formula	space group	case	theory	remark	result
La3SbO3	#12	O antisite on the Sb site, in the growth that favours it most	r2SCAN with HSE06 band edges	-	formation energy in the +1 charge state with the Fermi level at the valence band maximum 0.61 eV; formation energy in the 0 charge state with the Fermi level at the valence band maximum 1.05 eV
BaGa2As2	#14	Se at the As position, site 4e at 0.29 0.11 0.97, in the growth that favours it most	r2SCAN+rVV10 with HSE06 band edges	further charges may be stable	formation energy in the +1 charge state with the Fermi level at the valence band maximum 0.46 eV; formation energy in the -1 charge state with the Fermi level at the valence band maximum 3.15 eV; formation energy in the -2 charge state with the Fermi level at the valence band maximum 4.95 eV; formation energy in the -3 charge state with the Fermi level at the valence band maximum 6.80 eV